Computed values

When an isolated TiO2(101) slab of 6 cation layers cleaved from bulk anatase (I41/amd) (2×1 cell, bare, doped with 1 La for Ti and 1 interstitial H per 39 Å² cell, dopants in the middle layers) is calculated with r²SCAN+rVV10 (remark: not checked against measurements), the mean effective coordination number (ECoN) of La is 6.4, the average La bond length is 2.440 Å, the mean QTAIM charge of La is 2.21 e, the min. La–H dist. is 3.20 Å and the mean per-bond change in bond vector at large distances from the dopants is 0.04 Å.
We ran r²SCAN+rVV10 on a free-standing (111) film of 6 cation layers cut from polar orthorhombic (Pca21) ZrO2 (polar axis c, with 1 × (OH⁻ added on the positive face and H⁺ added on the negative face), doped with 1 La for Zr and 1 interstitial H per 46 Å² cell, dopants in the middle layers) (remark: not checked against measurements) and found that its mean effective coordination number (ECoN) of La is 7.1, its average La bond length is 2.400 Å, its mean QTAIM charge of La is 2.16 e, its min. La–H dist. is 3.87 Å and its mean per-bond change in bond vector at large distances from the dopants is 0.02 Å.